According to r2SCAN on r2SCAN+rVV10 geometries, a surface Mo atom (bonded to H and 10 Mo; level with the adsorbate-free surface's top heavy atom; one of 2 alike) beside the adsorbed product of the step EtSH → SEt* + H* (EtSH dissociates at a bond to H) on clean Mo(110) (coverage = 0.89/nm2) (remark: the product may have lower forms) has a Bader charge of Mo (ground state) of 0.07 e and a Bader charge of Mo (with the core hole, counting its charge) of -0.36 e.